tetragonal KBiF6 [P4_2/mcm, no. 132] was studied in DFT (r2SCAN), where its mean Bader basin volume (K) equals 20.4 Å³, its mean Bader basin volume (Bi) equals 11.6 Å³ and its mean Bader basin volume (F) equals 17.5 Å³.

Within hybrid DFT (HSE06), monoclinic CaYF5 [C2/c, no. 15] is found to have a calculated band gap of 9.44 eV.

rhombohedral ordered Mg2Ge0.5Si0.5 [R-3m, no. 166] was studied in DFT (r2SCAN), where its elastic constant (C11) equals 124 GPa, its elastic constant (C12) equals 23.2 GPa, its elastic constant (C13) equals 24.1 GPa, its elastic constant (C33) equals 123 GPa, its elastic constant (C44) equals 51.0 GPa and its elastic constant (C14) equals 1.2 GPa.

Within r2SCAN+rVV10, CaSnS2F [P4/nmm] is found to have an interband ε2 (0.5 eV) of 0.00, an interband ε2 (0.75 eV) of 0.00, an interband ε2 (1 eV) of 0.01, an interband ε2 (1.25 eV) of 0.15, an interband ε2 (1.5 eV) of 0.30 and an interband ε2 (2 eV) of 1.6.

Within DFT (r2SCAN), monoclinic Y2Pd2Cu [C2/m, no. 12] is found to have a colour CIELAB (L*) of 76, a colour CIELAB (a*) of 1, a colour CIELAB (b*) of 5 and a colour CIELAB (C*) of 5.

Within DFT (r2SCAN), monoclinic BaCu3Si2 [C2/m, no. 12] is found to have a states at the Fermi level of 0.33 per eV per atom.

Within DFT (r2SCAN), Y2MgSe3 [I4/mmm] is found to have an interband ε2 (0.5 eV) of 3.5, an interband ε2 (0.75 eV) of 24, an interband ε2 (1 eV) of 11, an interband ε2 (1.25 eV) of 4.9, an interband ε2 (1.5 eV) of 3.9 and an interband ε2 (2 eV) of 6.8.

FePt2Cu [P4/mmm] was studied in DFT (r2SCAN), where its absorption of a small sphere in water (400 to 700 nm) equals 12 μm²/μm³ and its absorption of a small sphere in water (700 to 1350 nm) equals 4.3 μm²/μm³.

LaAuTe2 [Pbcm] was studied in hybrid DFT (HSE06), where its calculated band gap equals 1.24 eV.

orthorhombic Rb2AgSb [Cmcm, no. 63] was studied in hybrid DFT (HSE06), where its calculated band gap equals 1.79 eV.

tetragonal C32H32ClN4O4Ru2 [I-4, no. 82] was studied in r2SCAN+rVV10 shifted to the HSE06 gap, where its calculated onset above band gap equals 0.31 eV, its onset of direct absorption at 10 per μm equals 2.65 eV, its direct absorption at 589 nm equals 0.00 per μm and its efficiency of an ideal solar cell 0.5 μm thick by direct absorption equals 4.9 %.

Sr2Pd4ZnSb3 [P-4m2] was studied in DFT (r2SCAN), where its resistivity times mean free path along worst axis equals 32.5 ×10⁻¹⁶ Ω m².

Within DFT (r2SCAN), tetragonal VCrRhPt [I-4m2, no. 119] is found to have a nearest neighbours (Cr–Rh) of 2.69 Å, a nearest neighbours (V–Pt) of 2.69 Å and a nearest neighbours (V–Rh) of 2.69 Å.

Within DFT (r2SCAN), cubic VFeCoGe [F-43m, no. 216] is found to have a bulk modulus of 216 GPa.

Within r2SCAN+U, LaCu3Mn4O12 [Im-3] is found to have a unscreened plasma energy of free electrons of 2.05 eV, a sunlight absorbed by an opaque piece of 75 %, a daylight through a 10 nm film of 70 % and a mean interband ε2 from 800 to 2500 nm of 2.5.

Ba3As2S8 [R-3m] was studied in r2SCAN+rVV10 shifted to the HSE06 gap, where its refractive index at long wavelengths equals 2.36, its electronic permittivity equals 5.56, its refractive index at 589 nm equals 2.55, its birefringence at long wavelengths equals 0.100, its birefringence at 589 nm equals 0.225 and its onset of direct absorption at 1 per μm equals 2.35 eV.

hexagonal Zr10Al3Sb3 [P-62m, no. 189] was studied in DFT (r2SCAN), where its interband ε2 (3 eV) equals 11 and its interband ε2 (5 eV) equals 10.

RbTaSBr4 [C2] was studied in r2SCAN+rVV10, where its shear modulus equals 8.5 GPa, its Young's modulus equals 21.5 GPa, its Poisson ratio equals 0.26, its density equals 4.81 g/cm³, its hydrostatic bulk modulus equals 14.5 GPa and its universal anisotropy index equals 2.5.

Within DFT (r2SCAN), monoclinic Nd3Si2O8Cl [C2/c, no. 15] is found to have an electrons per atom (filled shells, Cl 3p) of 5.4 and a band centre from the valence band top (filled shells, Cl 3p) of -1.51 eV.

Within DFT (r2SCAN), Rh3Au2In8 [Cmmm] is found to have a formation energy of -0.39 eV per atom.

orthorhombic KBa2PaO5 [Immm, no. 71] was studied in DFT (r2SCAN), where its hole mass (along c) equals 1.1 m_e, its hole mass (along b) equals 2.1 m_e and its hole mass (along a) equals 3.4 m_e.

Within r2SCAN+rVV10, MgV2O2F8 [C2/m] is found to have an elastic constant (C11) of 57.7 GPa, an elastic constant (C12) of 13.6 GPa, an elastic constant (C13) of 12.0 GPa, an elastic constant (C22) of 103 GPa, an elastic constant (C23) of 12.8 GPa and an elastic constant (C33) of 28.2 GPa.

Within DFT (r2SCAN), orthorhombic TiMnSb [Pnma, no. 62] is found to have a mean Bader charge (Ti) of 1.15 e, a mean Bader charge (Mn) of 0.19 e and a mean Bader charge (Sb) of -1.34 e.

orthorhombic CeY2UO8 [Pmmm, no. 47] was studied in r2SCAN shifted to the HSE06 gap, where its refractive index at 589 nm (along a) equals 2.48, its refractive index at 589 nm (along b) equals 2.37 and its refractive index at 589 nm (along c) equals 2.43.